formula  space group  case  method  remark  result
(010)-oriented orthorhombic scandium aluminum nitride Sc3Al2N5 surface  Immm, orthorhombic  t_film = 6.6 Å  r2SCAN meta-GGA  -  electron affinity (EA) 2.68 eV
(11-20)-oriented rhombohedral bismuth phosphide BiP surface  R3m, rhombohedral  t_film = 6.1 Å  PW91  -  electron affinity (EA) 4.30 eV
AuAlTe2  P3m1  -  PET-OMat-S (machine-learned potential)  -  volume per atom 31.6 Å³/atom
TiRuNiAl  P4mm  Sc substituting for Ti, 25% Sc  DFT (PBEsol)  -  unit cell dimension a 3.050 Å; c lattice constant 5.743 Å; doped-site bond distance d_avg, averaged over the 14 nearest neighbours 2.793 Å; change in cell volume per atom 1.792 %
hexagonal ThHg2 intermetallic  P63/mmc, hexagonal  (11-20)-oriented surface, t_film = 9.7 Å  r2SCAN meta-GGA  -  E_surf 1.17 J m⁻²
(100)-oriented tetragonal LaSH surface  P4/nmm, tetragonal  t_film = 16.3 Å  HSE06@PBE  -  IP 4.15 eV
(100)-oriented orthorhombic indium gallium nitride InGa2N3 surface  Cmc21, orthorhombic  t_film = 5.0 Å  PW91  -  electron affinity (EA) 4.75 eV
orthorhombic TiTaAl6 intermetallic  Cmmm, orthorhombic  neutral V_Al center (site 1 of 3), 32-atom cell, chemical potentials of the pure elements  MACE-MPA-0 (machine-learned potential)  -  formation enthalpy 2.04 eV
rhombohedral Mo4Se7S  R3m, rhombohedral  -  PBE+D3(BJ)  -  formation energy -0.72 eV/atom
CuAlNCl  P3m1  (11-20) surface, 9.7 Å film  SevenNet-l3i5+D3(BJ) (machine-learned potential)  -  E_surf 1.08 J m⁻²
NaBiS2  Fdd2  (010) surface, 8.7 Å film  HSE06@PBE  -  electron affinity (EA) 3.70 eV
cubic AlGa3 intermetallic  Pm-3m, cubic  -  DFT (PBE)  doubtful  mixing enthalpy (reference states: Al and Ga, both in space group Fm-3m) 36.91 meV/atom